At the GGA-PBEsol level, AlB2-type yttrium diboride in P6/mmm (under biaxial strain of +0.8% in the (0001) plane) shows a density of states within about 0.2 eV of the Fermi level of 0.324 states/eV per atom, a mean Fermi velocity of 6.033 10⁵ m/s, an energy relative to the unstrained cell of 1.837 meV/atom and a mean in-plane stress, positive in tension of 3.102 GPa.